DFT results

We ran DFT-r2SCAN on Hf2Ir5Pt [Pbam, orthorhombic] and found that its unscreened plasma energy of free electrons is 4.71 eV, its least unscreened plasma energy over polarisations is 4.28 eV, its lowest plasmon is 14.02 eV, its sunlight absorbed by an opaque piece is 43 %, its daylight through a 10 nm film is 24 % and its width of hyperbolic range is 0.00 eV.
We ran DFT-r2SCAN on La2Cu3InGe4 [P-4m2, tetragonal] and found that its unscreened plasma energy of free electrons is 3.10 eV, its least unscreened plasma energy over polarisations is 1.45 eV, its lowest plasmon is 14.07 eV, its sunlight absorbed by an opaque piece is 43 %, its daylight through a 10 nm film is 20 % and its width of hyperbolic range is 0.00 eV.
We ran DFT-r2SCAN on Rh2MnIn [Fm-3m, cubic] and found that its unscreened plasma energy of free electrons is 3.64 eV, its lowest plasmon is 13.03 eV, its sunlight absorbed by an opaque piece is 43 %, its daylight through a 10 nm film is 25 % and its mean interband ε2 from 800 to 2500 nm is 36.
When V5CrMn4 [P4/mmm, tetragonal] is calculated with DFT-r2SCAN, the unscreened plasma energy of free electrons is 3.89 eV, the least unscreened plasma energy over polarisations is 3.29 eV, the lowest plasmon is 12.91 eV, the sunlight absorbed by an opaque piece is 45 %, the daylight through a 10 nm film is 22 % and the width of hyperbolic range is 0.00 eV.
When YIrGa2 [Cmcm, orthorhombic] is calculated with DFT-r2SCAN, the unscreened plasma energy of free electrons is 4.69 eV, the least unscreened plasma energy over polarisations is 4.15 eV, the sunlight absorbed by an opaque piece is 44 %, the daylight through a 10 nm film is 28 % and the mean interband ε2 from 800 to 2500 nm is 25.
We ran DFT-r2SCAN on ordered W0.5Mo0.5MnP2 [P-6m2, hexagonal] and found that its unscreened plasma energy of free electrons is 2.98 eV, its least unscreened plasma energy over polarisations is 2.79 eV, its lowest plasmon is 21.95 eV, its sunlight absorbed by an opaque piece is 48 %, its daylight through a 10 nm film is 22 % and its width of hyperbolic range is 0.00 eV.
When Y6PtSe2S3 [C2/m, monoclinic] is calculated with DFT-r2SCAN, the unscreened plasma energy of free electrons is 2.86 eV, the least unscreened plasma energy over polarisations is 2.20 eV, the lowest plasmon is 16.61 eV, the plasmonic quality −ε1/ε2 at 633 nm is 0.66, the sunlight absorbed by an opaque piece is 48 % and the daylight through a 10 nm film is 60 %.
We ran DFT-r2SCAN on Ca2BiF2 [I4/mmm] and found that its unscreened plasma energy of free electrons is 4.89 eV, its least unscreened plasma energy over polarisations is 0.08 eV, its lowest plasmon is 2.64 eV, its width of clear window above plasmon is 0.73 eV, its plasmonic quality −ε1/ε2 at 633 nm is 4.1 and its sunlight absorbed by an opaque piece is 41 %.
We ran DFT-r2SCAN on Ca6Ag2Al [Fmmm, orthorhombic] and found that its unscreened plasma energy of free electrons is 2.98 eV, its least unscreened plasma energy over polarisations is 2.31 eV, its lowest plasmon is 3.45 eV, its width of clear window above plasmon is 0.00 eV, its plasmonic quality −ε1/ε2 at 633 nm is 1.8 and its sunlight absorbed by an opaque piece is 30 %.
When Ba2Pd3AgSb4 [P-4m2, tetragonal] is calculated with r²SCAN+rVV10, the unscreened plasma energy of free electrons is 4.04 eV, the least unscreened plasma energy over polarisations is 3.12 eV, the lowest plasmon is 11.96 eV, the plasmonic quality −ε1/ε2 at 633 nm is 0.52, the sunlight absorbed by an opaque piece is 44 % and the daylight through a 10 nm film is 57 %.
When ordered Ta0.5Nb0.5Au [Pmma, orthorhombic] is calculated with DFT-r2SCAN, the unscreened plasma energy of free electrons is 6.17 eV, the least unscreened plasma energy over polarisations is 4.91 eV, the lowest plasmon is 13.53 eV, the plasmonic quality −ε1/ε2 at 633 nm is 0.07, the sunlight absorbed by an opaque piece is 36 % and the daylight through a 10 nm film is 20 %.
When Y2PtS [R-3m, rhombohedral] is calculated with DFT-r2SCAN, the unscreened plasma energy of free electrons is 3.84 eV, the least unscreened plasma energy over polarisations is 3.70 eV, the lowest plasmon is 12.54 eV, the plasmonic quality −ε1/ε2 at 633 nm is 0.03, the sunlight absorbed by an opaque piece is 55 % and the daylight through a 10 nm film is 58 %.